Simulation summary

Task: estimate the rev-vdW-DF2 result for CsKSn2P2 (P63/mmc).
Answer: volume 31 Å3/atom